| formula | space group | functional | result |
|---|---|---|---|
| Nb4VGa3 | I4/mcm | DFT-r2SCAN | mean Bader charge on niobium atoms 0.63 e; mean Bader charge on vanadium atoms 0.62 e; mean Bader charge on gallium atoms -1.04 e |
| Rb<sub>3</sub>NbF<sub>8</sub> | #186 | DFT-r2SCAN | mean Bader charge on rubidium atoms 0.92 e; mean Bader charge on niobium atoms 3.15 e; mean Bader charge on fluorine atoms -0.74 e |
| Na2SrV4O12 | P4/nbm | DFT-r2SCAN | mean Bader charge on sodium atoms 0.90 e; mean Bader charge on strontium atoms 1.70 e; mean Bader charge on vanadium atoms 2.26 e; mean Bader charge on oxygen atoms -1.05 e |
| NaNpSn2I8 | P2/m | r2SCAN+U | mean Bader charge on sodium atoms 0.87 e; mean Bader charge on neptunium atoms 1.85 e; mean Bader charge on tin atoms 1.02 e; mean Bader charge on iodine atoms -0.60 e |
| TaNb<sub>3</sub>W<sub>2</sub>Mo<sub>6</sub> | #71 | DFT-r2SCAN | mean Bader charge on tantalum atoms 0.37 e; mean Bader charge on niobium atoms 0.60 e; mean Bader charge on tungsten atoms -0.47 e; mean Bader charge on molybdenum atoms -0.20 e |
| KTl<sub>2</sub>MoF<sub>6</sub> | #225 | r2SCAN+U | mean Bader charge on potassium atoms 0.88 e; mean Bader charge on thallium atoms 0.89 e; mean Bader charge on molybdenum atoms 2.14 e; mean Bader charge on fluorine atoms -0.80 e |
| Ba<sub>2</sub>Ca(HPO<sub>4</sub>)<sub>2</sub>(H<sub>2</sub>PO<sub>4</sub>)<sub>2</sub> | #14 | DFT-r2SCAN | mean Bader charge on barium atoms 1.72 e; mean Bader charge on calcium atoms 1.67 e; mean Bader charge on hydrogen atoms 0.66 e; mean Bader charge on phosphorus atoms 3.87 e; mean Bader charge on oxygen atoms -1.54 e |
| Ca<sub>3</sub>Bi<sub>2</sub>Te<sub>6</sub> | #166 | r2SCAN+rVV10 | mean Bader charge on calcium atoms 1.47 e; mean Bader charge on bismuth atoms 0.83 e; mean Bader charge on tellurium atoms -1.01 e |
| RbCuMnCl<sub>5</sub> | #15 | r2SCAN+U+rVV10 | mean Bader charge on rubidium atoms 0.87 e; mean Bader charge on copper atoms 0.97 e; mean Bader charge on manganese atoms 1.49 e; mean Bader charge on chlorine atoms -0.67 e |
| Li3Y2PuS6 | C2/m | DFT-r2SCAN | mean Bader charge on lithium atoms 0.91 e; mean Bader charge on yttrium atoms 2.02 e; mean Bader charge on plutonium atoms 1.81 e; mean Bader charge on sulfur atoms -1.43 e |
| YSc2Au | Immm | DFT-r2SCAN | mean Bader charge on gold atoms -2.52 e |
| CoMnWO6 | P-31c | r2SCAN+U | mean Bader charge on cobalt atoms 1.52 e; mean Bader charge on manganese atoms 2.00 e; mean Bader charge on tungsten atoms 3.20 e; mean Bader charge on oxygen atoms -1.12 e |
| Sr<sub>4</sub>Mg<sub>3</sub>Zn<sub>2</sub> | #12 | DFT-r2SCAN | mean Bader charge on strontium atoms 1.12 e; mean Bader charge on magnesium atoms 0.02 e; mean Bader charge on zinc atoms -2.27 e |
| SnS | #36 | r2SCAN+rVV10 | mean Bader charge on tin atoms 1.02 e; mean Bader charge on sulfur atoms -1.02 e |
| TiNi | #62 | DFT-r2SCAN | mean Bader charge on titanium atoms 1.31 e; mean Bader charge on nickel atoms -1.31 e |
| Ba<sub>2</sub>LaInO<sub>5</sub> | #36 | DFT-r2SCAN | mean Bader charge on barium atoms 1.53 e; mean Bader charge on lanthanum atoms 2.04 e; mean Bader charge on indium atoms 1.80 e; mean Bader charge on oxygen atoms -1.38 e |